Computed values

Cd4 Hg2 Se5 Te1 [#8], neutral Te-on-Se antisite defect (Te$_{\mathrm{Se}}$) (site 5 of 5), pure-element reservoirs, 36-atom supercell / WC (remark: doubtful: it includes the strain energy of another functional's geometry) / formation energy: 0.42 eV
Al1 Ce1, slab model of the (110) surface, roughly 9 Å in thickness, outermost Ce sites occupied by Y / PBEsol+SOC / calculated band gap: 0.00 eV
SrLa2P2N6 [P-1], neutral N vacancy (site 3 of 3), 33-atom cell / HSE06 hybrid DFT / calculated widest gap near the Fermi level: 1.953 eV / calculated gap between filled and empty levels: 0.626 eV / net spin moment of the cell: 1 μB / largest spin moment on one atom: 0.117 μB
Mg1 O4 V2 [#141], Zn incorporated on the vanadium sublattice (Zn$_{\mathrm{V}}$), substituted fraction x = 1/8 / GGA-PBEsol / density of states within about 0.4 eV of the Fermi level: 0.591 states/eV per atom / spin polarisation near the Fermi level: 3.15 % / net spin moment of the cell: 1.417 μB / largest spin moment on one atom: 1.297 μB
Li2TlAsS4 [I-42m], Pb substituting for Li, 1 in 8 / DFT-LDA / calculated widest gap near the Fermi level: 1.175 eV / calculated gap between filled and empty levels: 0.000 eV
BeZn3S4 [I-42m], (100) surface, 10.5 Å film / r2SCAN+rVV10 / ionization potential: 6.67 eV
As2 Ca1 Cr1 Ni1 [#119] / BEEF-vdW / density of states within about 0.4 eV of the Fermi level: 0.542 states/eV per atom / spin polarisation near the Fermi level: 40.01 % / largest spin moment on one atom: 2.272 μB
RuPt [P-6m2], (11-20) surface, 8.2 Å film / r2SCAN meta-GGA / mean distance to the nearest neighbour: 2.581 Å / distance between the film's outermost nuclei: 6.774 Å / shortest distance between two atoms: 2.477 Å
Al1 Ga1 In2 Sb4 [#115], Zn incorporated on the Ga sublattice (Zn$_{\mathrm{Ga}}$), substituted fraction x = 1/4 / PET-OMAD-S (machine-learned potential) / substitution energy: 0.46 eV
Al4 As2 Ga1 N3 [#1] / SCAN (remark: doubtful: it includes the strain energy of another functional's geometry) / energy of mixing from Ga5N3As2 and Al5N3As2 in the C2 structure: 15.58 meV/atom
La2 Sb1(001) [#62], thickness t = 21.0 Å / r2SCAN meta-GGA / density of states within about 0.2 eV of the Fermi level: 1.105 states/eV per atom
C6 Hf3 Nb2 Ta1 [#12] / GGA-PBEsol / lowest optical phonon at the zone centre (negative if imaginary): 135.9 cm⁻¹
Ba1 Cd2 Cs2 Se4 [#12], S incorporated on the Se sublattice (S$_{\mathrm{Se}}$) (3-fold site), substituted fraction x = 1/12 / evGW0@r2SCAN / calculated widest gap near the Fermi level: 2.868 eV / calculated gap between filled and empty levels: 2.868 eV
RuIrCo4 [Amm2] / HSE06 hybrid DFT (remark: doubtful: it includes the strain energy of another functional's geometry) / formation energy: 0.10 eV per atom
Pt1 Rh4 Ta5 [#123] / MACE-MPA-0 (machine-learned potential) / lowest optical phonon at the zone centre (negative if imaginary): 38.24 cm⁻¹
Au1 Fe2 Pd6 [#69] / GGA-PBEsol (remark: without LO-TO splitting) / highest zone-center phonon frequency: 219 cm⁻¹
Au1 C2 Si1 V4(11-20) [#187], thickness t = 4.4 Å / rMS-RPBEl (remark: doubtful: it includes the strain energy of another functional's geometry) / surface energy: 2.46 J/m²
SnGeSi6 [P3m1], neutral Ge-on-Sn antisite, 32-atom cell, from the pure elements / SevenNet-0 (machine-learned potential) / formation energy: -0.59 eV
ScMnGe [P4/nmm] / GGA-PBEsol / density of states within about 0.4 eV of the Fermi level: 0.760 states/eV per atom / spin polarisation near the Fermi level: -10.21 % / largest spin moment on one atom: 2.125 μB
Ba3 Ga2 Pd2(100) [#71], thickness t = 10.9 Å / r2SCAN meta-GGA / calculated band gap: 0.00 eV
C1 Sc4 Se3 [#65], neutral C vacancy (V$_{\mathrm{C}}$), pure-element reservoirs, 32-atom supercell / r2SCAN+D3(BJ)-ATM / formation energy: 2.37 eV
Mo1 V6(11-20) [#148], thickness t = 5.6 Å / r2SCAN meta-GGA / work function: 4.21 eV
Fe4 Mo1(110) [#87], thickness t = 18.0 Å / r2SCAN meta-GGA (remark: doubtful) / density of states within about 0.2 eV of the Fermi level: 0.592 states/eV per atom / spin polarisation near the Fermi level: -6.02 % / largest spin moment on one atom: 2.904 μB
triiron aluminide(100) [#139], thickness t = 6.0 Å / PBEsol+DMFT / largest lasting moment of a d shell in the paramagnet: 2.134 μB / largest instantaneous moment of a d shell: 2.518 μB